First-principles data

With HSE, we obtain for N on O's site with added H near the interface of amorphous Al2O3 on amorphous InGaZnO4 (2.5 Å into the amorphous InGaZnO4 from interface 1) (remark: one site in one model; includes a wider rearrangement of the stack; its depth differs with its charge; the passivant doesn't stay bonded at the defect; not checked against measurements) a binding energy (positive if bound) relative to interstitial H 4.7 Å into the amorphous InGaZnO<sub>4</sub>, Fermi level at the VBM of amorphous InGaZnO<sub>4</sub> of -0.26 eV and a binding energy relative to interstitial H 4.7 Å into amorphous InGaZnO<sub>4</sub>, bound positive, midgap Fermi level of amorphous InGaZnO<sub>4</sub> of -0.26 eV.